DFT results

Compound & Space group & System & Theory & Calculated E_g [eV] & experiment \\
\hline
AlInN2 & R-3m & +0.75% uniaxial strain along [0001] & GW (G0W0@PBEsol) & 3.1 & Al0.5In0.5N (alloy, wurtzite, P63mc): optical gap 2.56 eV (film, sputtered on sapphire, degenerate n-type 10^20-10^21 cm-3, Burstein-Moss shifted) \\
RbKNb2O6 & P4/mmm & -0.8% uniaxial strain along [001] & DFT-LDA & 1.3 & - \\
BiSbSe2I2 & P21/m & - & HSE & 1.9 & - \\
Hf2N2O & Imm2 & - & HSE & 4.0 & - \\